Calculated properties

Compound & Symmetry & System & Theory & Remark & Energy relative to the R-3 ordering with 61% unlike pairs [meV/atom] \\
\hline
YLaO3 & R-3, rhombohedral & ordering with R-3 symmetry, 56% of pairs unlike & SevenNet-l3i5+D3(BJ) (machine-learned potential) & doubtful: a label or description may not fit the structure that was computed & -3.571 \\